Calculations on barium yttrium tantalate (C2/m, no. 12) with hybrid DFT (HSE06) yield a calculated density of 7.090 g/cm³, a mean nearest-neighbour distance of 2.174 angstrom, a lattice parameter a of 10.32 angstrom, a unit-cell parameter b of 5.961 angstrom, a c of 5.978 angstrom and a cell angle beta (conventional cell) of 125.3 degrees.
Calculations on VCs$_2$OF$_5$ (I4mm, no. 107) with MACE-MPA-0 (machine-learned potential) yield a wavenumber of the lowest-lying optical phonon at the Brillouin zone centre (negative if imaginary) of 16.98 cm⁻¹.
Calculations on ordered Mg$_{0.5}$Hg$_{0.5}$Se$_{0.5}$Te$_{0.5}$ (Cm, no. 8) with HISS yield a theoretical E$_{gap}$ of 0.92 eV.
Calculations on TaMo2Mn (Immm) with MACE-MPA-0 (machine-learned potential) yield an E$_{form}$ of -0.01 eV per atom.
Calculations on Mo2SiGe3 (Amm2) with DFT (PBEsol) yield an electronic DOS in a window of about ±0.2 eV centered on the Fermi energy of 0.174 states/eV per atom, a Voigt–Reuss–Hill shear modulus of 157.2 GPa, an isotropic Young's modulus in the Voigt–Reuss–Hill (VRH) scheme of 369.3 GPa, a direction-averaged Drude plasma frequency of 2.242 eV, an orientation-averaged ρλ product of 54.04 10⁻¹⁶ Ω m² and a Voigt-Reuss-Hill Poisson ratio ν$_{VRH}$ of 0.175.
Calculations on In2Ga2SbAs3 (C2) with DFT (r2SCAN) yield an E$_{form}$ of -0.35 eV per atom.
Calculations on AlB$_4$N$_3$P$_2$ (R3m, no. 160) (biaxially strained by -3% in the (0001) plane, cell otherwise fixed) with hybrid DFT (HSE06) yield a theoretical minimum direct energy gap of 2.137 eV.
With DFT (r2SCAN), we obtain for ordered RbVBr$_{2.5}$Cl$_{0.5}$ (Amm2, no. 38) (remark: not the ground state) a wavenumber of the lowest-lying optical phonon at the Brillouin zone centre (negative if imaginary) of 16.86 cm⁻¹.